First-principles data

| Compound | Symmetry | Case | Functional | Remark | Result |
|---|---|---|---|---|---|
| monoclinic DyP5 | P21/m, #11 | T = 300 K | r²SCAN | - | cubic anharmonic force as a percentage of the harmonic force at classical thermal displacements 16; 4ph percentage of the scattering rate of heat-carrying modes 3; percent of lattice heat conduction due to interband phonon tunneling 1 |
| BiGaTe | Cm | - | r²SCAN+rVV10 and r²SCAN | signs depend on the cell's orientation | piezoelectric constant e11 0.32 C/m²; piezoelectric constant e12 -0.06 C/m²; piezoelectric constant e13 0.04 C/m²; piezoelectric constant e15 0.04 C/m²; piezoelectric constant e24 0.13 C/m²; piezoelectric constant e26 0.05 C/m² |
| Ba5Mo2O10 | Cc | - | r²SCAN+U and PBEsol+U | - | maximum thickness-shear electromechanical coupling coefficient k² 5.7 %; maximum e_31,f 1.06 C/m²; (e_31,f²/ε)_max 4.7 GPa |
| hexagonal SrNi9P5 | P63/mmc, #194 | P(2p) photoemission peak, reference: CoP, in space group 62 | r²SCAN | - | E_B referred to the Fermi level 129.09 eV; ΔBE -0.41 eV; core-level shift excluding final-state screening -0.49 eV; core-level shift due to final-state effects 0.08 eV |